Simulation summary

Rb4VS4 (P-43m) by MACE-MPA-0 (machine-learned potential) => arithmetic mean of the Voigt and Reuss shear moduli 4.36 GPa, modulus of elasticity (Hill average) 11.26 GPa, elastic constant C11 22.22 GPa, elastic constant C12 2.31 GPa, elastic constant C44 2.32 GPa, Hill-averaged Poisson ratio 0.290